Computed values

| formula | symmetry | system | theory | tensile surface stress averaged over directions [N/m] |
|---|---|---|---|---|
| Cs4TlSbCl12 | I41/amd | (110) surface, ending in half a plane of Cl over 2 Cl, 2 Cs, TlSbCl4, 2 Cs, 2 Cl and 4 Cl | r²SCAN+rVV10 | 0.0 |
| η-Mn3N2 | I4/mmm | (001) surface, ending in MnN over Mn | DFT (r2SCAN) | 3.8 |
| B2 TaRu | - | (110)-oriented surface, terminated by TaRu over TaRu | DFT (r2SCAN) | 5.4 |
| Cu(BF4)2 | C2/m | (010) surface, ending in 2 F over CuB2F4 | r²SCAN+rVV10 | 0.1 |
| MgGaN | P4/nmm, #129 | (001)-oriented surface, terminated by Ga over N | DFT (r2SCAN) | 2.8 |
| MgTa2S4 | Imm2, #44 | (010)-oriented surface, terminated by half a layer of Mg over 2 S | DFT (r2SCAN) | -0.5 |
| Ta2N | P-31m, #162 | (11-21)-oriented surface, terminated by half a layer of N over 3 Ta | DFT (r2SCAN) | 2.7 |
| Dy2MgGe2 | P4/mbm | (110) surface, ending in half a plane of Mg over Dy | DFT (r2SCAN) | 0.9 |
| Ca2Ta2O6F | Fd-3m, #227 | (110)-oriented surface, terminated by half a layer of O over half a layer of CaTa, half a layer of O and CaTaO2F | DFT (r2SCAN) | 2.0 |
| LaAuIn | P-62m, #189 | (10-10)-oriented surface, terminated by La over Au | DFT (r2SCAN) | 0.9 |
| Ni3AuSi6 | R-3m, #166 | (01-12)-oriented surface, terminated by Si over Si and NiSi | DFT (r2SCAN) | -0.5 |
| Y7Rh3 | P63mc, #186 | (10-10)-oriented surface, terminated by Y over 2 Y | DFT (r2SCAN) | 0.4 |